Calculated properties

W2ReO9 in Cmmm | AM05 | electronic DOS in a window of about ±0.4 eV centered on the Fermi energy 0.152 states/eV per atom
TiPdSi in Pnma | PBEsol+DMFT | long-time d-shell moment in the paramagnet (maximum over sites) 0.080 μB | largest equal-time local magnetic moment of any d shell 1.632 μB | quasiparticle mass enhancement 1/Z 1.163
NiInSn in F-43m | LDA | electronic DOS in a window of about ±0.4 eV centered on the Fermi energy 0.397 states/eV per atom
LiBaBi in P63/mmc, neutral hydrogen at an interstitial site, 24-atom host supercell | HSE06 | computed maximum gap around the Fermi energy 1.055 eV | computed occupied-unoccupied gap 0.000 eV
ZrSnS3Se in Pmn21, sheet, 2 layers thick | HSE06+D3 | energy of cleavage 0.23 J m-2
Sc2Rh5GaB2 in P4/mbm | r²SCAN | electronic DOS in a window of about ±0.4 eV centered on the Fermi energy 0.284 states/eV per atom
PbCdSnS3 in P3m1, (11-20) surface, 6.0 Å film | sX-LDA | computed lowest direct band-gap energy E_dir 0.801 eV
Hg2Zn2OF6 in Fd-3m, neutral mercury on the zinc site, 44-atom host supercell, chemical potentials taken from the elemental phases | r²SCAN (remark: doubtful) | formation energy E_f 3.87 eV
FeAl in Pm-3m, manganese-on-aluminum substitution, on 1 of 16 sublattice sites | r²SCAN (remark: doubtful) | electronic DOS in a window of about ±0.4 eV centered on the Fermi energy 0.591 states/eV per atom | spin polarisation near the Fermi level -25.81 % | net magnetic moment of the simulation cell (spin only) 15.12 μB | highest spin moment of any atom 2.777 μB
Ba2EuNbO6 in I4/m, molybdenum-on-niobium substitution, on 1 of 4 sublattice sites | PBEsol | electronic DOS in a window of about ±0.4 eV centered on the Fermi energy 0.695 states/eV per atom | spin polarisation near the Fermi level 99.99 % | net magnetic moment of the simulation cell (spin only) 25 μB | highest spin moment of any atom 6.129 μB
Rh3Cu in I4/mmm, silver-on-copper substitution, doped with 25% silver | LDA | electronic DOS in a window of about ±0.4 eV centered on the Fermi energy 1.521 states/eV per atom
Ti5Rh4Pd (101) in P4/mmm, film 11.5 angstroms in thickness | r²SCAN | specific surface energy 2.21 J m-2
MnPdNiGa in I-4m2, (100) surface, 5.7 Å film | HSE06 (remark: doubtful: it includes the strain energy of another functional's geometry) | specific surface energy 1.53 J m-2
HfGaAl2 in I4/mmm, neutral hafnium vacancy defect, 36-atom host supercell | optPBE-vdW | electronic DOS in a window of about ±0.4 eV centered on the Fermi energy 0.355 states/eV per atom
V2MoMn (110) in F-43m, film 10.4 angstroms in thickness | PBEsol | workfunction 4.74 eV
Ti3MoC4 (100) in I4/mmm, film 8.6 angstroms in thickness | r²SCAN | electronic DOS in a window of about ±0.2 eV centered on the Fermi energy 0.224 states/eV per atom